Calculated properties

gaseous CF3CF=CHF, name: (Z)-1,2,3,3,3-pentafluoropropene by G0W0@ωB97X-D3(BJ)//ωB97X-D3(BJ) (remark: not checked against measurements) → binding energy of occupied level 17 counted down from the HOMO, degenerate levels counted once 39.5 eV